Computed values

crystal  symmetry  method  remark  heat of formation [eV atom⁻¹]
YMgLaAg  F-43m  r2SCAN+rVV10  -  -0.1
CsC$_4$N$_3$  P-1, triclinic  LDA  doubtful: it includes the strain energy of another functional's geometry  0.1